DFT results

Calculations on the (100) surface of GdTiO3 (Pnma) (11.2 Å film) with MACE-MPA-0 (machine-learned potential) yield a surface formation energy of 1.0 J/m^2.
Calculations on the HfN (101̄0) surface (P6₃/mmc, no. 194) (10.8 Å film) with r2SCAN yield a surface formation energy of 2.2 J/m^2.